formula & space group & system & theory & remark & result \\
\hline
monoclinic Al4 Gd1 Ge2 Pt1 & C2/m, #12 & - & r2SCAN meta-GGA & - & net magnetic moment μ 0.88 μB/atom \\
cubic Cr1 Ir1 Ti2 & Fm-3m, #225 & (1 1 0)-oriented surface, 8.6 Å film & r²SCAN+rVV10 & doubtful: it includes the strain energy of another functional's geometry & specific surface energy 2.56 J/m² \\
ZrCu2Zn & Fm-3m & - & DFT (PBEsol) & - & average DOS within approximately ±0.4 eV of the Fermi level 0.371 states/eV per atom \\
orthorhombic Mo3 Ta13 & Amm2, #38 & neutral He interstitial (He$_\text{i}$), 32-atom cell & HSE12s & - & average DOS within approximately ±0.4 eV of the Fermi level 0.859 states/eV per atom \\